Computed values

HSE06+rVV10 on r2SCAN+rVV10 geometries run on single Al adatom on a free-standing pristine 1H-WSe2 monolayer (remark: the same calculation in r2SCAN+rVV10 missed its lab check) finished: E_bind at the most favourable binding site, free-atom reference, positive when bound = 1.04 eV, E_TS (through-sheet penetration, free atom = 0) = 1.24 eV
RPBE on rescaled r2SCAN geometries run on cubic Mo (Im-3m, #229), Al-O pair (Al on Mo's site and interstitial O), supercell: 108 sites, separation: 1.77 Å, shared host neighbors: none, Mo neighbors of O: 5 (remark: not checked against measurements; the interaction reaches far, so further shells and periodic images may matter) finished: binding energy of the complex (positive if association is favoured) = 0.963 eV
rev-vdW-DF2 on r2SCAN+rVV10 geometries run on one Al atom on free-standing pristine monolayer GaSe (remark: the same calculation in r2SCAN+rVV10 missed its lab check; may not be converged) finished: E_bind at the most favourable binding site, free-atom reference, positive when bound = 0.98 eV
HSE06+rVV10 on r2SCAN+rVV10 geometries run on single Au adatom on a free-standing pristine 1H-MoSe2 monolayer (remark: the same calculation in r2SCAN+rVV10 missed its lab check) finished: E_bind at the most favourable binding site, free-atom reference, positive when bound = 0.89 eV, E_TS (through-sheet penetration, free atom = 0) = 2.51 eV
RPBE on rescaled r2SCAN geometries run on cubic Cu (Fm-3m, #225), Zn-O pair (Zn on Cu's site and interstitial O), supercell: 108 sites, separation: 1.98 Å, shared host neighbors: none, Cu neighbors of O: 5 (remark: not checked against measurements) finished: binding energy of the complex (positive if association is favoured) = 0.091 eV
HSE06+rVV10 on r2SCAN+rVV10 geometries run on one Sn atom on free-standing monolayer 1T-TiS2 with two S vacancies, one in each face and as close as they can be (remark: the same calculation in r2SCAN+rVV10 missed its lab check; includes a lasting relaxation of the sheet; the empty opening is metastable) finished: E_bind at the most favourable binding site, free-atom reference, positive when bound = 3.41 eV, E_TS (through-sheet penetration, free atom = 0) = -1.77 eV, ΔE at the most stable site, relative to an adatom on the defect-free sheet = -0.26 eV, transition-state energy for passing through the sheet, relative to an adatom on the pristine sheet = 1.37 eV
rev-vdW-DF2 on r2SCAN+rVV10 geometries run on single Fe adatom on a free-standing pristine 1H-WSe2 monolayer (remark: the same calculation in r2SCAN+rVV10 missed its lab check) finished: E_bind at the most favourable binding site, free-atom reference, positive when bound = 1.53 eV
rev-vdW-DF2 on r2SCAN+rVV10 geometries run on one bismuth atom on free-standing monolayer 1H-MoTe2 with one molybdenum vacancy (remark: the same calculation in r2SCAN+rVV10 missed its lab check) finished: E_bind at the most favourable binding site, free-atom reference, positive when bound = 2.93 eV, E_TS (through-sheet penetration, free atom = 0) = -0.73 eV, ΔE at the most stable site, relative to an adatom on the defect-free sheet = -2.47 eV, transition-state energy for passing through the sheet, relative to an adatom on the pristine sheet = -0.27 eV
rev-vdW-DF2 on r2SCAN+rVV10 geometries run on one Na atom on free-standing graphene with a Stone-Wales defect (remark: the same calculation in r2SCAN+rVV10 missed its lab check) finished: E_bind at the most favourable binding site, free-atom reference, positive when bound = 1.13 eV, E_TS (through-sheet penetration, free atom = 0) = 7.08 eV, ΔE at the most stable site, relative to an adatom on the defect-free sheet = -0.42 eV, transition-state energy for passing through the sheet, relative to an adatom on the pristine sheet = 7.79 eV
r2SCAN+rVV10 run on one Mo atom on defect-free freestanding single-layer 1T-TiS2 (remark: this method missed its lab check) finished: E_bind at the most favourable binding site, free-atom reference, positive when bound = 4.56 eV, E_TS (through-sheet penetration, free atom = 0) = -2.75 eV, energy relative to bulk Mo at its deepest site = 1.44 eV, transition-state energy for passing through the sheet, relative to bulk Mo = 3.25 eV
RPBE on r2SCAN+rVV10 geometries run on Mg on free-standing 1L h-BN with a V_B whose 3 under-coordinated rim atoms are replaced by O (remark: the same calculation in r2SCAN+rVV10 missed its lab check) finished: E_bind at the most favourable binding site, free-atom reference, positive when bound = -0.09 eV, E_TS (through-sheet penetration, free atom = 0) = 2.86 eV, ΔE at the most stable site, relative to an adatom on the defect-free sheet = 0.03 eV, transition-state energy for passing through the sheet, relative to an adatom on the pristine sheet = 2.80 eV
r2SCAN+rVV10 run on individual W atom on substrate-free graphene with an isolated C monovacancy (remark: this method missed its lab check) finished: E_bind at the most favourable binding site, free-atom reference, positive when bound = 8.42 eV, E_TS (through-sheet penetration, free atom = 0) = -4.20 eV, energy relative to bulk W at its deepest site = -0.06 eV, transition-state energy for passing through the sheet, relative to bulk W = 4.15 eV, ΔE at the most stable site, relative to an adatom on the defect-free sheet = -7.83 eV, transition-state energy for passing through the sheet, relative to an adatom on the pristine sheet = -3.61 eV
rev-vdW-DF2 on r2SCAN+rVV10 geometries run on one Cu atom on defect-free freestanding single-layer 1T-PtS2 (remark: the same calculation in r2SCAN+rVV10 missed its lab check) finished: E_bind at the most favourable binding site, free-atom reference, positive when bound = 1.83 eV, E_TS (through-sheet penetration, free atom = 0) = 0.43 eV
HSE06+rVV10 on r2SCAN+rVV10 geometries run on V adatom on free-standing graphene with a divacancy having 4 edge C atoms substituted by O (remark: the same calculation in r2SCAN+rVV10 missed its lab check) finished: E_bind at the most favourable binding site, free-atom reference, positive when bound = 2.20 eV, E_TS (through-sheet penetration, free atom = 0) = -1.73 eV, ΔE at the most stable site, relative to an adatom on the defect-free sheet = -1.44 eV, transition-state energy for passing through the sheet, relative to an adatom on the pristine sheet = -0.97 eV
RPBE on r2SCAN+rVV10 geometries run on K on free-standing 1L h-BN with a V_B whose 3 under-coordinated rim atoms are replaced by O (remark: the same calculation in r2SCAN+rVV10 missed its lab check) finished: E_bind at the most favourable binding site, free-atom reference, positive when bound = 0.04 eV, E_TS (through-sheet penetration, free atom = 0) = 6.18 eV, ΔE at the most stable site, relative to an adatom on the defect-free sheet = -0.12 eV, transition-state energy for passing through the sheet, relative to an adatom on the pristine sheet = 6.10 eV
rev-vdW-DF2 on r2SCAN+rVV10 geometries run on Cs adatom on porous free-standing graphene lacking one six-atom ring, the 6 dangling-bond edge atoms each capped by one F (remark: the same calculation in r2SCAN+rVV10 missed its lab check) finished: E_bind at the most favourable binding site, free-atom reference, positive when bound = 1.81 eV, E_TS (through-sheet penetration, free atom = 0) = 1.39 eV, ΔE at the most stable site, relative to an adatom on the defect-free sheet = -0.28 eV, transition-state energy for passing through the sheet, relative to an adatom on the pristine sheet = 2.92 eV
rev-vdW-DF2 on r2SCAN+rVV10 geometries run on single Re atom on suspended monolayer h-BN with a six-atom nanopore (one ring missing), 6 rim atoms each saturated by one H (remark: the same calculation in r2SCAN+rVV10 missed its lab check; a second code binds it more weakly; a lower state that displaces an atom of the sheet isn't counted) finished: E_bind at the most favourable binding site, free-atom reference, positive when bound = 0.09 eV
r2SCAN+rVV10 run on one aluminum atom on free-standing monolayer 1H-MoSe2 with oxygen in place of one selenium of the upper face (remark: this method missed its lab check) finished: E_bind at the most favourable binding site, free-atom reference, positive when bound = 2.36 eV, E_TS (through-sheet penetration, free atom = 0) = 0.52 eV, energy relative to bulk Al at its deepest site = 1.37 eV, transition-state energy for passing through the sheet, relative to bulk Al = 4.25 eV, ΔE at the most stable site, relative to an adatom on the defect-free sheet = -1.00 eV, transition-state energy for passing through the sheet, relative to an adatom on the pristine sheet = 1.88 eV
RPBE on rescaled r2SCAN geometries run on cubic NiAl (Pm-3m, #221), N-O pair (N off-centre on a vacant Ni site and O off-centre on a vacant Ni site), CsCl prototype, 108-site cell, d(N–O) = 2.43 Å, d(site–site) = 2.86 Å, 2 host neighbors in common, N coordination 1 Ni + 4 Al, O coordination 4 Al (remark: not checked against measurements; may include binding to the vacancies beside the guests; the interaction reaches far, so further shells and periodic images may matter) finished: binding energy of the complex (positive if association is favoured) = 0.601 eV
RPBE on r2SCAN+rVV10 geometries run on one Rh atom on free-standing monolayer 1H-MoS2 with one S vacancy in the top face, under 2% biaxial tensile strain (remark: the same calculation in r2SCAN+rVV10 missed its lab check) finished: E_bind at the most favourable binding site, free-atom reference, positive when bound = 4.07 eV, E_TS (through-sheet penetration, free atom = 0) = -0.27 eV, ΔE at the most stable site, relative to an adatom on the defect-free sheet = -1.60 eV, transition-state energy for passing through the sheet, relative to an adatom on the pristine sheet = 2.19 eV
RPBE on rescaled r2SCAN geometries run on hexagonal Ru (P63/mmc, #194), N-N pair (interstitial N), 96-site supercell, N–N distance 2.59 Å, 2 shared host neighbors, each N coordinated by 6 Ru (remark: not checked against measurements) finished: binding energy of the complex (positive if association is favoured) = -0.304 eV
RPBE on rev-vdW-DF2 geometries run on one Y atom on free-standing monolayer 1H-TaS2 with one S vacancy in the upper face (remark: the same calculation in r2SCAN+rVV10 missed its lab check) finished: E_bind at the most favourable binding site, free-atom reference, positive when bound = 5.31 eV, E_TS (through-sheet penetration, free atom = 0) = -1.90 eV, ΔE at the most stable site, relative to an adatom on the defect-free sheet = 0.56 eV, transition-state energy for passing through the sheet, relative to an adatom on the pristine sheet = 3.97 eV
RPBE on r2SCAN+rVV10 geometries run on one Ir atom on free-standing monolayer 1H-WSe2 with a vacancy of one W and three of its Se neighbours (cut from the upper face) (remark: the same calculation in r2SCAN+rVV10 missed its lab check) finished: E_bind at the most favourable binding site, free-atom reference, positive when bound = 6.99 eV, E_TS (through-sheet penetration, free atom = 0) = -7.03 eV, ΔE at the most stable site, relative to an adatom on the defect-free sheet = -5.14 eV, transition-state energy for passing through the sheet, relative to an adatom on the pristine sheet = -5.19 eV
HSE06+rVV10 on r2SCAN+rVV10 geometries run on one Pt atom on defect-free freestanding single-layer 1T-PtS2 (remark: the same calculation in r2SCAN+rVV10 missed its lab check) finished: E_bind at the most favourable binding site, free-atom reference, positive when bound = 3.11 eV, E_TS (through-sheet penetration, free atom = 0) = 0.08 eV